cubic MnNi7 intermetallic (Fm-3m, cubic) / WC / magnetic moment per atom 1.0 μB per atom
Mn3Pb (Fm-3m) / r²SCAN (remark: not the ground state) / magnetic moment per atom 2.9 μB per atom
BaVF6 (R-3m) / revPBE0 / magnetic moment per atom 0.1 μB per atom
tetragonal Ag3Co intermetallic (I4/mmm, tetragonal) / PBEsol (remark: not the ground state) / magnetic moment per atom 0.4 μB per atom
K2Ti2F4BrCl3 (I4mm) / LDA / magnetic moment per atom 0.2 μB per atom
tetragonal ZrWCoSi2 (zirconium tungsten cobalt silicide) (I-4m2, tetragonal) / PBEsol / magnetic moment per atom 0.2 μB per atom
hexagonal TiCo5 intermetallic (P-62m, hexagonal) / r²SCAN (remark: doubtful) / magnetic moment per atom 1.0 μB per atom
rhombohedral TaV2MoO6 (tantalum vanadium molybdenum oxide) (R3, rhombohedral), at 2.5 GPa / r²SCAN+rVV10 (remark: doubtful) / magnetic moment per atom 0.3 μB per atom
orthorhombic TaVPt6 intermetallic (Cmmm, orthorhombic), +2.4% biaxial strain in the (001) plane / LDA / magnetic moment per atom 0.0 μB per atom
tetragonal ScRh2Ni intermetallic (P4/mmm, tetragonal), on the lattice of ScRh2Pt / PBEsol+SOC / magnetic moment per atom 0.0 μB per atom
trigonal Mo2Pt2Se7Te (P3m1, trigonal), on the lattice of Zr2Pt2Se7Te / rVV10 (remark: doubtful: two programs disagree under rVV10) / magnetic moment per atom 0.3 μB per atom
alpha-BiFeO3, -0.5% uniaxial strain along [0001] / PBEsol+SOC / magnetic moment per atom 0.0 μB per atom [experiment: BiFeO3 (perovskite): saturation moment per atom 0.01 μB (in a saturating field, 5 K, weak ferromagnetism of canted antiferromagnet, epitaxial film, SQUID magnetometry)]
rhombohedral Cd2Mn5Te7 (cadmium manganese telluride) (R3m, rhombohedral), on the lattice of Cd2Zn5Te7 / r²SCAN / magnetic moment per atom 1.8 μB per atom
tetragonal TiTe3 (titanium telluride) (P4/mmm, tetragonal) / r²SCAN / magnetic moment per atom 0.5 μB per atom
tetragonal MnIr3 intermetallic (P4/mmm, tetragonal), +2.25% biaxial strain in the (110) plane / r²SCAN (remark: not the ground state) / magnetic moment per atom 0.0 μB per atom
full-Heusler MnFe2Si, +1.5% uniaxial strain along [001], other dimensions held / r²SCAN / magnetic moment per atom 1.3 μB per atom [experiment: unstrained MnFe2Si (L21, Fm-3m): saturation moment per atom 0.44 μB (spontaneous magnetisation at 4.2 or 5 K)]